DFT results

PET-MAD-S 1.6 (machine-learned potential) predicts that In3B2As4Sb (space group Cm) (remark: without LO-TO splitting) has an ω_max(Γ) of 568 cm⁻¹.
MACE-MPA-0 (machine-learned potential) predicts that Rb2Sb2OSe3 (space group P1) (remark: without LO-TO splitting) has an ω_max(Γ) of 503 cm⁻¹.
HSEsol gives Ru2CoSi (space group F-43m) (remark: without LO-TO splitting) an ω_max(Γ) of 277 cm⁻¹.
MACE-MPA-0 (machine-learned potential) gives LaYAl2O6 (space group P4/mmm) (remark: without LO-TO splitting) an ω_max(Γ) of 739 cm⁻¹.